First-principles data

- Rh(NO2)3 in R3, #146, compare: elements: DFT (PBEsol) band gap in PBEsol 2.20 eV
- full-Heusler Ni2ZrSn, compare: mixture: DFT (PBEsol) band gap in PBEsol 0.00 eV; vs lab value: band gap 0 eV (Heusler, a metal, no gap)
- intermetallic CaCuBi in P6_3/mmc, #194, compare: mixture: DFT (PBEsol) band gap in PBEsol 0.00 eV